Simulation summary

[r2SCAN] AlV3 [Pm-3n, cubic], arsenic dopant on an aluminum site, 1 out of 8: average DOS within approximately ±0.4 eV of the Fermi level = 1.198 states/eV per atom, spin polarization near the Fermi level = -15.36 %, net spin magnetisation per cell = 12.06 Bohr magnetons, highest spin moment of any atom = 0.441 Bohr magnetons
[r2SCAN] Zn2AgBa [R3m, rhombohedral], neutral zinc on the silver site, 32 atoms/cell: average DOS within approximately ±0.4 eV of the Fermi level = 0.554 states/eV per atom
[HSE12s] Fe5BrO8 [Pm, monoclinic], dopants close together: average DOS within approximately ±0.4 eV of the Fermi level = 0.006 states/eV per atom, net spin magnetisation per cell = 46 Bohr magnetons, highest spin moment of any atom = 4.254 Bohr magnetons
[HSE06] Zr2TiMoC4 [P-1], P substituting for C (next to 2 Mo, 1 Ti and 3 Zr), 1 in 16: average DOS within approximately ±0.4 eV of the Fermi level = 0.204 states/eV per atom
[r²SCAN+SOC] SnAuSb [P213, cubic], selenium dopant on an antimony site, 1 out of 8: average DOS within approximately ±0.4 eV of the Fermi level = 0.332 states/eV per atom
[N12] PdV2 [Fd-3m, cubic]: average DOS within approximately ±0.4 eV of the Fermi level = 0.998 states/eV per atom
[mBEEF] TiRh3 [Pm-3m], Au substituting for Rh, 1 in 24: average DOS within approximately ±0.4 eV of the Fermi level = 0.729 states/eV per atom
[r2SCAN] Zn2Au2Sr [Cmme, orthorhombic], gallium dopant on a zinc site (4-fold site), 1 out of 12: average DOS within approximately ±0.4 eV of the Fermi level = 0.405 states/eV per atom
[r²SCAN+SOC] LuB2C [Pbam]: average DOS within approximately ±0.4 eV of the Fermi level = 0.169 states/eV per atom
[WC] L12 Ni3Fe [Pm-3m], Pd substituting for Fe, 1 in 8: average DOS within approximately ±0.4 eV of the Fermi level = 0.903 states/eV per atom, spin polarization near the Fermi level = -56.77 %, net spin magnetisation per cell = 35.37 Bohr magnetons, highest spin moment of any atom = 2.906 Bohr magnetons
[r²SCAN+D3(BJ)-ATM] PtSeTe [C2/m, monoclinic], vanadium dopant on a platinum site (next to 6 Se), 1 out of 12: average DOS within approximately ±0.4 eV of the Fermi level = 0.294 states/eV per atom, spin polarization near the Fermi level = 17.17 %, net spin magnetisation per cell = 2.239 Bohr magnetons, highest spin moment of any atom = 2.055 Bohr magnetons
[v2-sregTM] 2H-NbSe2, scandium dopant on a niobium site, dopant: Sc, 25%: average DOS within approximately ±0.4 eV of the Fermi level = 0.768 states/eV per atom
[PBEsol] TiZrHfN3 [P2/m, monoclinic], neutral titanium vacancy defect (site 1 of 2), 24 atoms/cell: average DOS within approximately ±0.4 eV of the Fermi level = 0.301 states/eV per atom
[PBEsol] In2AgMnSe4 [I-42m, tetragonal]: average DOS within approximately ±0.4 eV of the Fermi level = 0.317 states/eV per atom, spin polarization near the Fermi level = -51.92 %, highest spin moment of any atom = 3.922 Bohr magnetons
[PBEsol] Ga2Pt3Sr [P6/mmm, hexagonal], neutral gallium vacancy defect, 36 atoms/cell: average DOS within approximately ±0.4 eV of the Fermi level = 0.336 states/eV per atom
[HSE06] Nb2Ta6Ti [P-3m1, trigonal]: average DOS within approximately ±0.4 eV of the Fermi level = 1.078 states/eV per atom
[LDA] Sn3Si4C3 [P1, triclinic], germanium dopant on a carbon site (site 3 of 3), 1 out of 9: average DOS within approximately ±0.4 eV of the Fermi level = 0.161 states/eV per atom
[PBEsol] Mg2ScCu [C2/m]: average DOS within approximately ±0.4 eV of the Fermi level = 0.676 states/eV per atom
[HSE06] NiPd4Fe3 [C2/m, monoclinic], aluminum dopant on an iron site (next to 4 Fe and 8 Pd), 1 out of 12 (remark: doubtful: the cell isn't fully relaxed): average DOS within approximately ±0.4 eV of the Fermi level = 0.260 states/eV per atom, spin polarization near the Fermi level = -29.62 %, net spin magnetisation per cell = 45.39 Bohr magnetons, highest spin moment of any atom = 3.631 Bohr magnetons
[HSE06] CuY2Mg3 [R-3m, rhombohedral]: average DOS within approximately ±0.4 eV of the Fermi level = 0.676 states/eV per atom
[HSE06] PdCoCaGe2 [I-4m2, tetragonal], neutral germanium vacancy defect, 25 atoms/cell: average DOS within approximately ±0.4 eV of the Fermi level = 0.335 states/eV per atom, spin polarization near the Fermi level = 11.30 %, net spin magnetisation per cell = 8.208 Bohr magnetons, highest spin moment of any atom = 1.893 Bohr magnetons
[optB88-vdW] Si3GeSn2 [P3m1, trigonal]: average DOS within approximately ±0.4 eV of the Fermi level = 0.188 states/eV per atom
[vdW-DF-cx] Nb3ReSe8 [Cm]: average DOS within approximately ±0.4 eV of the Fermi level = 0.451 states/eV per atom, highest spin moment of any atom = 0.000 Bohr magnetons
[r2SCAN] Ti3VWC5 [R3m], neutral V vacancy, 40-atom cell: average DOS within approximately ±0.4 eV of the Fermi level = 0.270 states/eV per atom